DFT results

## LuIr3B2 (space group P6/mmm)
DFT-r2SCAN results
remark: not checked against measurements; the lattice has imaginary phonons at 295 K in one or more functionals
Lu s contribution to the projected density of states at the Fermi level: 3 %
Lu d contribution to the projected density of states at the Fermi level: 11 %
Ir s contribution to the projected density of states at the Fermi level: 4 %
Ir-p fraction of the projected DOS at the Fermi energy: 3 %
Ir d contribution to the projected density of states at the Fermi level: 60 %
B s contribution to the projected density of states at the Fermi level: 3 %

## blue gold (AuIn₂)
DFT-r2SCAN results
remark: not checked against measurements
Au s contribution to the projected density of states at the Fermi level: 3 %
Au-p fraction of the projected DOS at the Fermi energy: 5 %
Au d contribution to the projected density of states at the Fermi level: 9 %
In s contribution to the projected density of states at the Fermi level: 23 %
In-p fraction of the projected DOS at the Fermi energy: 60 %
In d contribution to the projected density of states at the Fermi level: 1 %

## Ti₂AlN MAX phase
DFT-r2SCAN results
remark: not checked against measurements
Ti s contribution to the projected density of states at the Fermi level: 2 %
Ti-p fraction of the projected DOS at the Fermi energy: 2 %
Ti d contribution to the projected density of states at the Fermi level: 85 %
Al-p fraction of the projected DOS at the Fermi energy: 8 %
Al d contribution to the projected density of states at the Fermi level: 1 %
N-p fraction of the projected DOS at the Fermi energy: 2 %

## B2 ScAg (space group Pm3̄m, no. 221)
DFT-r2SCAN results
remark: not checked against measurements
Sc s contribution to the projected density of states at the Fermi level: 4 %
Sc-p fraction of the projected DOS at the Fermi energy: 9 %
Sc d contribution to the projected density of states at the Fermi level: 65 %
Ag s contribution to the projected density of states at the Fermi level: 3 %
Ag-p fraction of the projected DOS at the Fermi energy: 14 %
Ag d contribution to the projected density of states at the Fermi level: 5 %

## L12 Al₃Sc
DFT-r2SCAN results
remark: not checked against measurements
Sc s contribution to the projected density of states at the Fermi level: 1 %
Sc-p fraction of the projected DOS at the Fermi energy: 1 %
Sc d contribution to the projected density of states at the Fermi level: 44 %
Al s contribution to the projected density of states at the Fermi level: 7 %
Al-p fraction of the projected DOS at the Fermi energy: 44 %
Al d contribution to the projected density of states at the Fermi level: 3 %

## LuNi2Si2 (space group I4/mmm)
DFT-r2SCAN results
remark: not checked against measurements
Si-p fraction of the projected DOS at the Fermi energy: 22 %
Si d contribution to the projected density of states at the Fermi level: 1 %

## CsCl-type RuSi (space group Pm3̄m, no. 221)
DFT-r2SCAN results
remark: not checked against measurements
Si s contribution to the projected density of states at the Fermi level: 21 %
Si-p fraction of the projected DOS at the Fermi energy: 22 %
Si d contribution to the projected density of states at the Fermi level: 1 %
Ru s contribution to the projected density of states at the Fermi level: 2 %
Ru-p fraction of the projected DOS at the Fermi energy: 9 %
Ru d contribution to the projected density of states at the Fermi level: 45 %

## epsilon-Au₃In, with b the longer of the a and b axes
DFT-r2SCAN results
remark: not checked against measurements
Au s contribution to the projected density of states at the Fermi level: 22 %
Au-p fraction of the projected DOS at the Fermi energy: 10 %
Au d contribution to the projected density of states at the Fermi level: 24 %
In s contribution to the projected density of states at the Fermi level: 12 %
In-p fraction of the projected DOS at the Fermi energy: 31 %

## face-centered cubic Au
DFT-r2SCAN results
remark: not checked against measurements
Au s contribution to the projected density of states at the Fermi level: 44 %
Au-p fraction of the projected DOS at the Fermi energy: 21 %
Au d contribution to the projected density of states at the Fermi level: 35 %

## Ca₂MgPt₂ (space group Immm, no. 71)
DFT-r2SCAN results
remark: not checked against measurements
Ca s contribution to the projected density of states at the Fermi level: 33 %
Ca-p fraction of the projected DOS at the Fermi energy: 5 %
Ca d contribution to the projected density of states at the Fermi level: 12 %
Mg s contribution to the projected density of states at the Fermi level: 11 %
Mg-p fraction of the projected DOS at the Fermi energy: 5 %
Pt s contribution to the projected density of states at the Fermi level: 9 %

## ZrNiGa (space group P6̄2m, no. 189)
DFT-r2SCAN results
remark: not checked against measurements; the lattice has imaginary phonons at 295 K in one or more functionals
Ga s contribution to the projected density of states at the Fermi level: 1 %
Ga-p fraction of the projected DOS at the Fermi energy: 14 %

## LuRh₃B₂ (space group P6/mmm, no. 191)
DFT-r2SCAN results
remark: not checked against measurements
B-p fraction of the projected DOS at the Fermi energy: 19 %

## AgAuZn2 (space group Fm-3m)
DFT-r2SCAN results
remark: not checked against measurements
Zn s contribution to the projected density of states at the Fermi level: 19 %
Zn-p fraction of the projected DOS at the Fermi energy: 26 %
Zn d contribution to the projected density of states at the Fermi level: 1 %

## CoSn-type NiIn
DFT-r2SCAN results
remark: not checked against measurements
Ni s contribution to the projected density of states at the Fermi level: 2 %
Ni-p fraction of the projected DOS at the Fermi energy: 1 %
Ni d contribution to the projected density of states at the Fermi level: 57 %
In s contribution to the projected density of states at the Fermi level: 3 %
In-p fraction of the projected DOS at the Fermi energy: 36 %

## Heusler LiNi₂Sn
DFT-r2SCAN results
remark: not checked against measurements; the lattice has imaginary phonons at 295 K in one or more functionals
Li s contribution to the projected density of states at the Fermi level: 1 %
Li-p fraction of the projected DOS at the Fermi energy: 1 %
Ni s contribution to the projected density of states at the Fermi level: 6 %
Ni-p fraction of the projected DOS at the Fermi energy: 3 %
Ni d contribution to the projected density of states at the Fermi level: 68 %
Sn s contribution to the projected density of states at the Fermi level: 2 %

## RuSb (space group Pnma, no. 62)
DFT-r2SCAN results
remark: not checked against measurements
Ru s contribution to the projected density of states at the Fermi level: 1 %
Ru-p fraction of the projected DOS at the Fermi energy: 2 %
Ru d contribution to the projected density of states at the Fermi level: 80 %
Sb s contribution to the projected density of states at the Fermi level: 2 %
Sb-p fraction of the projected DOS at the Fermi energy: 14 %
Sb d contribution to the projected density of states at the Fermi level: 1 %

## LuRu (space group Pm-3m)
DFT-r2SCAN results
remark: not checked against measurements
Ru d contribution to the projected density of states at the Fermi level: 56 %

## LuPt₂Si₂ (space group I4/mmm, no. 139)
DFT-r2SCAN results
remark: not checked against measurements; the lattice has imaginary phonons at 295 K in one or more functionals
Si s contribution to the projected density of states at the Fermi level: 3 %
Si-p fraction of the projected DOS at the Fermi energy: 25 %
Si d contribution to the projected density of states at the Fermi level: 1 %

## cubic Laves phase TiCr₂
DFT-r2SCAN results
remark: not checked against measurements
Ti-p fraction of the projected DOS at the Fermi energy: 1 %
Ti d contribution to the projected density of states at the Fermi level: 22 %
Cr s contribution to the projected density of states at the Fermi level: 6 %
Cr-p fraction of the projected DOS at the Fermi energy: 5 %
Cr d contribution to the projected density of states at the Fermi level: 66 %

## SrCu₂Ga (space group R3̄m, no. 166)
DFT-r2SCAN results
remark: not checked against measurements
Sr s contribution to the projected density of states at the Fermi level: 7 %
Sr-p fraction of the projected DOS at the Fermi energy: 2 %
Sr d contribution to the projected density of states at the Fermi level: 8 %
Cu s contribution to the projected density of states at the Fermi level: 6 %
Cu-p fraction of the projected DOS at the Fermi energy: 6 %
Cu d contribution to the projected density of states at the Fermi level: 17 %

## tetragonal TaNi₃
DFT-r2SCAN results
remark: not checked against measurements
Ta s contribution to the projected density of states at the Fermi level: 4 %
Ta-p fraction of the projected DOS at the Fermi energy: 3 %
Ta d contribution to the projected density of states at the Fermi level: 29 %
Ni s contribution to the projected density of states at the Fermi level: 5 %
Ni-p fraction of the projected DOS at the Fermi energy: 9 %
Ni d contribution to the projected density of states at the Fermi level: 50 %

## CaCu₂Ge₂ (space group I4/mmm, no. 139)
DFT-r2SCAN results
remark: not checked against measurements
Ca s contribution to the projected density of states at the Fermi level: 2 %
Ca-p fraction of the projected DOS at the Fermi energy: 1 %
Ca d contribution to the projected density of states at the Fermi level: 7 %
Cu s contribution to the projected density of states at the Fermi level: 3 %
Cu-p fraction of the projected DOS at the Fermi energy: 5 %
Cu d contribution to the projected density of states at the Fermi level: 19 %

## B19 WIr
DFT-r2SCAN results
remark: not checked against measurements
W s contribution to the projected density of states at the Fermi level: 3 %
W-p fraction of the projected DOS at the Fermi energy: 4 %
W d contribution to the projected density of states at the Fermi level: 54 %
Ir s contribution to the projected density of states at the Fermi level: 2 %
Ir-p fraction of the projected DOS at the Fermi energy: 5 %
Ir d contribution to the projected density of states at the Fermi level: 33 %

## L21 Ru₂NbAl
DFT-r2SCAN results
remark: not checked against measurements; it has a gap in HSE06, so may be no metal
Al-p fraction of the projected DOS at the Fermi energy: 11 %
Al d contribution to the projected density of states at the Fermi level: 1 %
Nb-p fraction of the projected DOS at the Fermi energy: 1 %
Nb d contribution to the projected density of states at the Fermi level: 45 %
Ru-p fraction of the projected DOS at the Fermi energy: 5 %
Ru d contribution to the projected density of states at the Fermi level: 36 %

## RhZn (space group Pm3̄m, no. 221)
DFT-r2SCAN results
remark: not checked against measurements
Rh s contribution to the projected density of states at the Fermi level: 6 %
Rh-p fraction of the projected DOS at the Fermi energy: 6 %
Rh d contribution to the projected density of states at the Fermi level: 74 %
Zn s contribution to the projected density of states at the Fermi level: 6 %
Zn-p fraction of the projected DOS at the Fermi energy: 6 %
Zn d contribution to the projected density of states at the Fermi level: 2 %

## hexagonal Laves phase ScOs₂
DFT-r2SCAN results
remark: not checked against measurements
Sc s contribution to the projected density of states at the Fermi level: 2 %
Sc-p fraction of the projected DOS at the Fermi energy: 1 %
Sc d contribution to the projected density of states at the Fermi level: 18 %
Os s contribution to the projected density of states at the Fermi level: 2 %
Os-p fraction of the projected DOS at the Fermi energy: 3 %
Os d contribution to the projected density of states at the Fermi level: 73 %

## Rh₂As (space group Fm3̄m, no. 225)
DFT-r2SCAN results
remark: not checked against measurements
Rh s contribution to the projected density of states at the Fermi level: 3 %
Rh-p fraction of the projected DOS at the Fermi energy: 4 %
Rh d contribution to the projected density of states at the Fermi level: 77 %
As s contribution to the projected density of states at the Fermi level: 3 %
As-p fraction of the projected DOS at the Fermi energy: 13 %

## SrAg₂Ge₂ (space group I4/mmm, no. 139)
DFT-r2SCAN results
remark: not checked against measurements
Ge s contribution to the projected density of states at the Fermi level: 5 %
Ge-p fraction of the projected DOS at the Fermi energy: 66 %

## Hf2Si (space group I4/mcm)
DFT-r2SCAN results
remark: not checked against measurements
Hf s contribution to the projected density of states at the Fermi level: 3 %
Hf-p fraction of the projected DOS at the Fermi energy: 4 %
Hf d contribution to the projected density of states at the Fermi level: 83 %
Si s contribution to the projected density of states at the Fermi level: 1 %
Si-p fraction of the projected DOS at the Fermi energy: 7 %
Si d contribution to the projected density of states at the Fermi level: 1 %

## Pd₅AgP (space group P4/mmm, no. 123)
DFT-r2SCAN results
remark: not checked against measurements
Pd s contribution to the projected density of states at the Fermi level: 13 %
Pd-p fraction of the projected DOS at the Fermi energy: 5 %
Pd d contribution to the projected density of states at the Fermi level: 55 %
Ag s contribution to the projected density of states at the Fermi level: 4 %
Ag-p fraction of the projected DOS at the Fermi energy: 1 %
Ag d contribution to the projected density of states at the Fermi level: 6 %